Calculated properties

When H2O2 on α-cristobalite SiO2(101) with 4.9 single silanols per nm² (molecularly adsorbed at 0.61 per nm²) is calculated with RPBE-D3//r²SCAN+rVV10 (remark: the same calculation in r2SCAN+rVV10 missed its lab check), the energy of adsorption, negative when adsorption is favorable is -0.57 eV.
We ran ωB97M-V//r²SCAN+rVV10 on N2 on Si(100)-(2×1) bearing an OH–H pair on every dimer in the same-side (non-alternating) arrangement along the row (molecularly adsorbed at 0.85 per nm²) (remark: not checked against measurements) and found that its energy of adsorption, negative when adsorption is favorable is -0.14 eV.
When adsorbed SiH3Cl on a fluorinated α-Al2O3 (0001) surface carrying 15.3 bridging F atoms per nm² (molecularly adsorbed at 0.73 per nm²) is calculated with ωB97M-V//r²SCAN+rVV10 (remark: not checked against measurements), the energy of adsorption, negative when adsorption is favorable is -0.25 eV.
When N2 over fluorinated m-HfO2(001) (7.6 F_br per nm²) (molecularly adsorbed at 0.95 per nm²) is calculated with HSE06-D3//r²SCAN+rVV10 (remark: not checked against measurements; one of several forms of this termination; the surface is metastable, as it has a lower form), the energy of adsorption, negative when adsorption is favorable is -0.36 eV.